r2SCAN+rVV10 gives the band of the bend of OH bonded to two Hf (mixed with the W-O stretch of O bonded to W; the highest in wavenumber of 4 such; one mode per cell) at the reacting site after the step O-H* + WF6 → O-WF5* + HF on hydroxylated monoclinic HfO₂(1̄11) with terminal and bridging OH densities of 2.3 and 2.3 nm⁻² respectively (1.3 nm² cell) (remark: the product may have lower forms) a contribution of the assigned motion to the band of 78 %.
r²SCAN predicts that Ti at the [001] Σ13 (320) symmetric tilt grain boundary in fcc Cu (substituting for Cu 2.7 Å from the boundary plane, one solute atom per 0.69 nm²) (remark: this method missed its lab check) has an energy change on moving the solute from a substitutional site in bulk Cu to the segregation site of -0.10 eV.
DFT-LDA gives HfO₂:(Lu,Nb) in the polar Pca2₁ phase, on 12.5% and 12.5% of cation sites respectively (stress-free, one quasi-random Hf24Lu4Nb4O64 cell, single domain, axis 1 the long one and 3 along the polarization as counted from fluorite) (remark: not checked against measurements) a C11 of 403 GPa, a C22 of 399 GPa, a C33 of 380 GPa, a C23 of 135 GPa, a C13 of 127 GPa and a C12 of 162 GPa.
PBEsol (partly with r2SCAN force constants) + T-matrix and Boltzmann transport predicts that Cl on N's site in wurtzite AlN (P63mc) (neutral, Cl relaxed off the site, 1e20 defects/cm³) (remark: the same calculation in r2SCAN missed its lab check; the change in the bonds probably reaches beyond the atoms calculated) has an average phonon-defect scattering rate at 2 THz due to force-constant changes only of 12 ns⁻¹, an average phonon-defect scattering rate at 3 THz due to force-constant changes only of 290 ns⁻¹, an average phonon-defect scattering rate at 4 THz due to force-constant changes only of 230 ns⁻¹, an average phonon-defect scattering rate at 6 THz due to force-constant changes only of 120 ns⁻¹, an average phonon-defect scattering rate at 8 THz due to force-constant changes only of 160 ns⁻¹ and an average phonon-defect scattering rate at 12 THz due to force-constant changes only of 220 ns⁻¹.
r²SCAN gives an O atom (bonded to 3 In at 2.05 to 2.19 Å) in amorphous InGaZnO4 (defect-free, quenched sample 4) (remark: such values missed their lab check; a learned potential made the glass) an electric quadrupole coupling constant C_Q of the O-17 nucleus of 5.06 MHz and an asymmetry parameter η of the electric field gradient tensor of 0.69.
GGA-PBEsol gives O-deficient orthorhombic Pca2_1 HfO₂ with uncompensated vacancies on 4.69% of the O sites (stress-free, Hf32O61 cell, uniform polarization reversal through the tetragonal structure) (remark: the same calculation in r2SCAN+rVV10 missed its lab check; real films switch at far lower fields) an intrinsic coercive field for forward switching, from the steepest slope of the energy path of 19.4 MV/cm and an intrinsic coercive field for backward switching, from the steepest slope of the energy path of 18.0 MV/cm.
optB86b-vdW gives a 5-layer stack of WS2 in AbA BaB CbC BcB CbC stacking (sites lettered from the bottom, anions in capitals) (remark: not checked against measurements) a lattice parameter fixed to that of the isolated monolayer of 3.168 Å, an Eb per interface of 25.33 meV Å⁻², a ΔV (top vacuum − bottom vacuum) of 57.6 mV and an out-of-plane polarization P_2D (positive upward) of 0.510 pC/m.
DD-PBE0 on HSE06 geometries gives P on Si's site next to interstitial C in 4H-SiC (P63mc) (4H polytype, charge +1, spin 1, on the hexagonal site of Si, about Cs symmetry, nucleus: C with 1 C at 1.36 Å, 1 P at 1.70 Å and 1 Si at 1.82 Å, part of the defect, 1.36 Å from the atom with the most spin) a ¹³C isotropic hyperfine parameter a_iso of 18.1 MHz, a dipolar part of the ¹³C hyperfine interaction, (A∥ − A_iso)/2 of 23.5 MHz and an atomic spin population (Voronoi partitioning) of 0.591 electrons.
rev-vdW-DF2 predicts that the reaction MoF2* → MoF* + F* on Mo(321) has a breaking Mo-F bond distance at the TS of 2.54 Å, a ν_imag of the transition state (magnitude, slab frozen) of 64 1/cm, a net adsorbate charge at the transition state from Bader analysis of -0.99 e and a zero-point vibrational energy correction to the forward reaction barrier of -0.01 eV.
HSE06 ΔSCF on r2SCAN+rVV10 geometries gives a surface N atom (bonded to 2 Si, and to Al of the adsorbate; 1.5 Å below the adsorbate-free surface's top heavy atom) beside the adsorbed product of the step N-H* + AlMe2Cl → N-AlMeCl* + CH4 on β-Si3N4(0001) with 6.0 NH2 and 6.0 NH per nm² (coverage 0.67 per nm²) (remark: its lab check passed, but had no case like this; the product may have lower forms) a binding energy Eb of the nitrogen 1s level with respect to the vacuum level of the surface without adsorbates (calibrated to one measured line) of 399.98 eV and a N 1s relative binding energy (substrate line set to zero) of -0.45 eV.
r²SCAN gives Hf₀.₅Zr₀.₅O₂:(Sc,W) in the polar Pca2₁ phase, on 6.25% and 3.12% of cation sites respectively (stress-free, one quasi-random Zr15Hf14Sc2WO64 cell) (remark: not checked against measurements) an isotropic aggregate bulk modulus, (KV + KR)/2 of 199 GPa and a G_VRH of 108 GPa.
CCSD(T)//ωB97X-D3(BJ) gives Br⁺ fragment ion production via e⁻ + CCl₂Br₂ → CCl₂Br + Br⁺ + 2e⁻ in the gas phase a thermochemical reaction threshold ΔE(0 K) of 13.93 eV.
rev-vdW-DF2 gives In in place of one Rh atom in the top plane of the Rh(111) surface (remark: this method missed its lab check on pure metals) a ΔE for host + InH₃(g) → host with In in place of one Rh + 3/2 H₂(g) + Rh(s) of -3.71 eV and a segregation energy relative to the equivalent site 4.3 Å below the surface (negative if this site is favored) of -1.57 eV.
r2SCAN+rVV10 gives Mg-doped monoclinic HfO₂ (P21/c) with Mg on 3.12% of cation sites and charge-compensating vacancies on 1.56% of O sites (clamped to the polar phase's (001) plane at +1% biaxial strain, in its own lowest orientation, one quasi-random Hf31MgO63 cell) a Bader charge of Mg (average) of 1.77 e, a Bader charge of Hf (average) of 2.72 e and a Bader charge of O (average) of -1.37 e.
HSE gives a Si atom (bonded to 4 Si at 2.34 to 2.39 Å; 2.3 Å from the defect's centre; 1.5 Å into the Si from the interface) at an O vacancy with added H (charge +1; 1.3 Å into the Si from the interface) in a stack of SiO₂/Si(001) (model 2) (remark: one small model of the interface) a silicon partial atomic charge (IAO scheme, ground state) of -0.15 e.
r2SCAN-D4//PBE0-D3(BJ) predicts that the gas-phase reaction SnH3(OEt) → SnH4 + MeCHO (remark: not checked against measurements) has a single-step barrier height in enthalpy at 298 K of 197.1 kJ mol⁻¹.
HSE06 on r2SCAN geometries predicts that an O atom (bonded to 3 Ga at 1.87 to 1.97 Å) (the 3rd highest in coupling of 3 such) in a-Ga₂O₃ (defect-free, quenched sample 2) (remark: such values missed their lab check; a learned potential made the glass) has an electric quadrupole coupling constant C_Q of the O-17 nucleus of 3.42 MHz.
r2SCAN-D4//ωB97X-D3(BJ) predicts that the reaction Mn(CO)₃(g) + e⁻ → Mn(CO)₂⁺(g) + CO(g) + 2e⁻ (remark: not checked against measurements) has a thermochemical reaction threshold ΔE(0 K) of 8.33 eV.
r²SCAN predicts that the Va_Be defect in bromellite (BeO) (in its lowest form at each charge) (remark: not checked against measurements) has a lowest eigenvalue of the elastic dipole tensor in charge state -2, with the Fermi level at the VBM (positive for lattice expansion) of -2.2 eV, an intermediate principal value of the elastic dipole tensor (positive = expansive) for charge state -2, Fermi level at the VBM of 11.9 eV and an elastic dipole tensor, max. principal value (q = -2, EF at VBM, > 0 for expansion) of 11.9 eV.
r2SCAN+rVV10//rev-vdW-DF2 gives the reaction CH3C(C)C(C)CH2* → CH2C(C)C(C)CH2* + H* on Ru(0001) (remark: the same calculation in rev-vdW-DF2 missed its lab check) a barrier height from the adsorbed reactant to the transition state of 0.86 eV.
r²SCAN predicts that monoclinic P21/c ZrO₂ co-doped with Lu (12.5%) and Ta (12.5%) on the cation sublattice (stress-free, one quasi-random Zr24Lu4Ta4O64 cell) has an average low-frequency dielectric constant at constant strain of 20.4, a lowest eigenvalue of the clamped static dielectric tensor of 16.5, an intermediate principal clamped static permittivity ε^S of 21.4 and a maximum principal value of the clamped static dielectric tensor (constant strain) of 23.3.
rev-vdW-DF2 gives PH₃ on the Co/Si-terminated (110) surface of CoSi₂ a ΔE_ZPE upon adsorption of 0.1 eV, a Bader charge on the adsorbate (net) of 0.13 e, a work function shift on adsorption at 1 adsorbate per 1.21 nm² of -0.46 eV and a highest unscaled harmonic adsorbate frequency ω_max of 2328 1/cm.
HSE predicts that a C dangling bond (backed by three C, a C on a Si site of the top layer) near the interface of SiO2 on the polar faces of 4H-SiC (model 4) (0.9 Å into the 4H-SiC from interface 1, the Si face, (0001), of 4H-SiC against SiO2, total charge 0, reaction: among the atoms of C• + NH3, a step that breaks Si-N and forms C-N) (remark: one path at one site in one model; not checked against measurements) has an energy of the initial state with respect to the neutral dangling bond plus free NH₃ of 0.49 eV.
RPBE predicts that a lone Ru adatom on the Al-alloyed Co(0001) surface, with Al in 25% of top-layer sites (remark: the same calculation in r2SCAN+rVV10 missed its lab check on metal adatoms; the added element's arrangement is assumed) has an adatom binding energy relative to the free atom (negative = bound) of -4.325 eV.